GGA-PBE gives Mo$_{3}$Fe$_{3}$GaGe [Pm, No. 6] a heat of formation of 0.01 eV atom⁻¹.
PBE0@PBE predicts that MgB2Cl8 [P-3m1] has a calculated E$_{g}$ of 5.72 eV.
GGA-PBEsol gives Na$_{3}$SbTe$_{4}$ [Pm-3m, No. 221] (remark: without LO-TO splitting) an ω$_{max}$(Γ) of 190 cm-1.
PET-MAD-S 1.6 (machine-learned potential) predicts that YScSi$_{2}$O$_{7}$ [C2, No. 5] has a volume per atom of 12.2 Å3/atom.
rev-vdW-DF2 gives Ge4SSe2Te [Pm] (+1% uniaxial strain along [010], other dimensions held) a hole effective mass m$_{h}$* harmonically averaged over directions of 0.638 mₑ, an elastic strain energy of 0.546 meV per atom and a uniaxial normal stress (compression negative) of 0.822 GPa.
GGA-PBEsol predicts that TiNiGe [F-43m, No. 216] (at the lattice parameters of TiNiSn) has a bulk modulus K of 77 GPa.
PET-OMAD-S (machine-learned potential) gives Li$_{2}$PbNP [P4/mmm, No. 123] a Voigt–Reuss–Hill shear modulus of 31.06 GPa, an E$_{VRH}$ of 80.23 GPa, an elastic stiffness constant C$_{11}$ of 112.8 GPa, an elastic stiffness constant C$_{12}$ of 51.87 GPa, an elastic stiffness constant C$_{13}$ of 26.90 GPa and an elastic stiffness constant C$_{33}$ of 139.8 GPa.
GGA-PBEsol gives VAlO$_{3}$ [R32, No. 155] (biaxially strained by +1% in the (0001) plane) (remark: doubtful: the average over energy may be far from the value at the Fermi level itself, and can even change the other way) a mean density of states in a window of roughly ±0.2 eV centred on E$_{F}$ of 0.490 states/eV per atom.